{"formula": "Cd3HgF8", "sg": "Pm", "xc": "PBEsol+D3(BJ)", "mixing enthalpy with respect to Pnma HgF2 and Pnma CdF2 [meV atom⁻¹]": 0.907}